Computed values

- TaNb5N6 (Pmm2), neutral N vacancy (site 1 of 4), relative to the pure elements, supercell of 24 atoms: DFT (PBE) (remark: doubtful: it includes the strain energy of another functional's geometry) defect formation enthalpy ΔHf 4.55 eV
- BaZrO3 (Cmmm), neutral Ba-on-Zr antisite, under +0.8% of biaxial strain in the (110) plane, 30-atom cell, from the pure elements: MACE-MPA-0 (machine-learned potential) defect formation enthalpy ΔHf 9.17 eV
- MgZnSe2 (P3m1), neutral Se vacancy (next to 1 Mg and 3 Zn), 36-atom cell, from the pure elements: DFT (r2SCAN) (remark: doubtful: it includes the strain energy of another functional's geometry) defect formation enthalpy ΔHf 4.28 eV
- SnGe2SeTe2 (P3m1), neutral Ge-on-Se antisite defect, relative to the pure elements, supercell of 24 atoms: PET-MAD-S 1.6 (machine-learned potential) defect formation enthalpy ΔHf 1.66 eV
- WSTe (P-3m1), neutral Li interstitial defect, -2.25% biaxial strain in the (0001) plane of the ordered structure, 24-atom supercell, referenced to the pure elements: DFT (PBEsol) (remark: doubtful: it includes the strain energy of another functional's geometry) defect formation enthalpy ΔHf -0.86 eV
- Ca6MnN5 (P63/mcm), neutral interstitial Ca, relative to the pure elements, supercell of 24 atoms: SevenNet-0 (machine-learned potential) defect formation enthalpy ΔHf 1.63 eV
- Al8BC5 (R-3m), neutral C-on-Al antisite defect (site 3 of 4), relative to the pure elements, supercell of 42 atoms: PET-OMAD-S (machine-learned potential) defect formation enthalpy ΔHf 3.04 eV
- ordered WS1.5Se0.5 (P-6m2), neutral W vacancy (site 3 of 3), relative to the pure elements, supercell of 36 atoms: optB88-vdW (remark: doubtful: it includes the strain energy of another functional's geometry) defect formation enthalpy ΔHf 5.75 eV